Computed values

reaction SiH* → H* + Si* on Mo/Si-terminated tetragonal MoSi2(110); optB88-vdW//rev-vdW-DF2 (remark: the same calculation in rev-vdW-DF2 missed its lab check); activation barrier relative to the adsorbed reactant 0.20 eV